DFT results

Task: estimate the ωB97M-V without VV10//ωB97X-D3(BJ) result for gaseous MgCl(NEt2) (name: chloro(diethylamido)magnesium).
Answer: electric dipole moment 2.68 D

Q: What does DFT (r2SCAN) give for an extra Cu atom in amorphous GeO2 (Fermi level at mid-gap) (remark: not checked against measurements; a learned potential made the glass)?
A: The preferred charge state is 1 e.

Task: estimate the PBEsol (partly with r2SCAN force constants) + T-matrix and Boltzmann transport result for O-site Cl in magnesium oxide [No. 225] (N<sub>defect</sub> = 1e20 cm^-3, charge state +1, free-carrier scattering omitted) (remark: the same calculation in r2SCAN missed its lab check on dopants that give free carriers; the defect's scattering is probably a little low).
Answer: average rate of phonon scattering by defects at 2 THz from bond-stiffness changes alone 0.11 ns⁻¹, average rate of phonon scattering by defects at 3 THz from bond-stiffness changes alone 0.73 ns⁻¹, average rate of phonon scattering by defects at 4 THz from bond-stiffness changes alone 3.0 ns⁻¹, average rate of phonon scattering by defects at 6 THz from bond-stiffness changes alone 31 ns⁻¹, average rate of phonon scattering by defects at 8 THz from bond-stiffness changes alone 160 ns⁻¹ and average rate of phonon scattering by defects at 12 THz from bond-stiffness changes alone 200 ns⁻¹

Task: estimate the r2SCAN+rVV10 result for a single Mo adatom on diamond(111), with one H on each top C atom (remark: the adatom is metastable, as it's lower once it enters or rearranges the surface; it has partly or wholly broken a bond of the surface).
Answer: adatom–H bond length (shortest) at the most stable site 1.73 Å, height above the topmost atom of the clean surface at the most stable adsorption site 1.04 Å, net atomic charge from Bader analysis at the most stable site 0.78 e and abs(m<sub>s</sub>) of the adatom from Hirshfeld partitioning, lowest-energy adsorption site 3.70 Bohr magnetons

Task: estimate the r2SCAN+rVV10 result for a free-standing (110) film of 8 cation layers cut from cubic (fluorite, Fm-3m) CeO2 (in-plane lattice relaxed, with areas as cut, bare) (remark: not checked against measurements).
Answer: mean d(M–O_3c) at the surface 2.30 Å and average Bader charge of 3-fold coordinated surface O -1.16 e

Task: estimate the rev-vdW-DF2 on r2SCAN+rVV10 geometries result for the reaction Si-O + H2O → Si-OH + H-O of one molecule with one Si-O bond in HfSiO<sub>4</sub> with an amorphous structure (on average for 3 bonds taken as representative) (remark: the same calculation in r2SCAN+rVV10 missed its lab check on reaction energies; a learned potential made the glass; the search is unsure in glasses with a metal; at some sites the attacked bond doesn't fully break).
Answer: E(product) − E(empty glass) − E(free molecule) 0.26 eV

Task: estimate the r2SCAN+rVV10 result for the reaction [C4H12NSi]* + Mo(C6H6)2 → [C4H12NSi]Mo(C6H6)* + C6H6 at a full inhibitor layer of bis(dimethylamino)dimethylsilane (bound by SiMe2(NMe2)2 + H* → SiC4H12N* + C2H7N; 1.8 per nm²) on OH-terminated amorphous Al<sub>2</sub>O<sub>3</sub> (7.2 OH nm⁻²) (1.11 nm² surface unit cell) (remark: not checked against measurements; a structure isn't fully relaxed; from a constrained structure, not a true saddle; one patch of a glass that a learned potential made; the slab has a lower form; the true top may be higher).
Answer: saddle-point energy relative to the isolated reactants 1.79 eV

Q: What does a collision-limit estimate on ωB97M(2)//PBE0-D3(BJ) give for the gas-phase reaction GaCl(OH)2 → GaCl(OH) + OH (remark: not checked against measurements)?
A: The log10 of the upper limit to the high-pressure-limit rate constant (s⁻¹) at 200 °C is -28.4, the log10 of the upper limit to the high-pressure-limit rate constant (s⁻¹) at 300 °C is -20.2 and the log10 of the upper limit to the high-pressure-limit rate constant (s⁻¹) at 400 °C is -14.5.

Q: What does rev-vdW-DF2 give for CCHCHCHC(ads) → CCHCCHC(ads) + H(ads) on the Co(0001) surface (remark: this method missed its lab check)?
A: The energy barrier for the surface reaction from the adsorbed initial state is 0.98 eV.

Task: estimate the dielectric-dependent range-separated hybrid r2SCAN result for the cross-layer V_S–P_S complex in freestanding single-layer 2H-WS<sub>2</sub>.
Answer: preferred charge state when the Fermi level lies at the middle of the band gap -1 e, stable charge state, max. 1 e and most negative thermodynamically stable charge -1 e

Task: estimate the PBEsol on HSE06 geometries result for In-site Zn in c-indium oxide (q = 0, S = 1/2, 6-fold coordinated In site with a mean O–In distance of 2.19 Å, approximate C2 symmetry) (remark: a lower, rearranged state exists).
Answer: spin population summed over all In atoms -0.01 electrons, spin population summed over all O atoms 0.96 electrons and spin population summed over all Zn atoms 0.05 electrons

Task: estimate the r2SCAN+rVV10 result for Hf<sub>0.5</sub>Zr<sub>0.5</sub>O<sub>2</sub> in the centrosymmetric orthorhombic Pbcn structure with niobium substituting for 6.25% of the cations and nitrogen for 3.12% of the anions (cell and ions relaxed to zero stress, single Hf<sub>15</sub>Zr<sub>15</sub>Nb<sub>2</sub>O<sub>62</sub>N<sub>2</sub> SQS cell).
Answer: cell volume per cation 36.52 Å³